Compound & Symmetry & Case & Theory & Remark & Magnetization M [μB/atom] & observed \\
\hline
CoPt5Ni2 & I4/mmm & - & r²SCAN & - & 0.68 & - \\
1T-MnSe2 & P-3m1 & +1.5% biaxial strain in the (0001) plane & r²SCAN+rVV10+SOC & - & 1.02 & MnSe2 (P-3m1): saturation moment per atom 1.3 μB (monolayer, film, approximate, MBE-grown on GaSe-seeded GaAs) \\
cubic iron nickel germanide FeNi2Ge & Fm-3m & - & LDA & - & 0.71 & - \\
cubic rhenium rhodium cobalt silicide ReRhCoSi & F-43m & - & PBEsol+SOC & - & 0.35 & - \\
triclinic CuAgSe4O10 & P-1 & - & r²SCAN+D4 & - & 0.00 & - \\
trigonal TiNb2CN2 & P3m1 & - & r²SCAN+SOC & - & 0.09 & - \\
rhombohedral magnesium manganese zinc oxide MgMn2Zn4O7 & R3m & - & SOGGA & not the ground state & 0.71 & - \\
orthorhombic intermetallic FeMn2Pt2Ni4 & Immm & - & GGA-PBEsol & not the ground state & 1.11 & - \\
hexagonal intermetallic PtNi5 & P-6m2 & biaxially strained by +1.5% in the (0001) plane & HSE & - & 0.98 & - \\
CdI2-type VI2 & P-3m1 & -1.5% uniaxial strain along [1-100] & r²SCAN+D3(BJ) & - & 1.00 & - \\
monoclinic vanadium lead iodide VPb2I6 & C2/m & - & N12 & - & 0.33 & - \\
cubic intermetallic NbMn4Mg & F-43m & - & LDA & - & 0.00 & - \\